Crystal	Space group	Method	Remark	Volume per atom [Å³/atom]
MnFe₂Co	P3m1	PBEsol	-	10
Zr₆MnTe₂	P6̄2m	r2SCAN	doubtful	22